DFT results

With r2SCAN+rVV10, we obtain for an unsupported 6-cation-layer Hf$_{0.5}$Zr$_{0.5}$O$_{2}$ (101) slab cleaved from the tetragonal P42/nmc phase (indexed on a 3.6 × 3.6 × 5.2 Å cell, Hf and Zr in alternate planes, bare, doped with 1 Ta for Hf and 1 N for O per 45 Å² cell, dopants in the second cation layer) (remark: this method missed its lab check; the doped film is only metastable; the doped film is only metastable with the dopants in the middle) an E$_{seg}$, energy with the dopant at the segregated site minus that with it at the film center of -0.326 eV per Ta.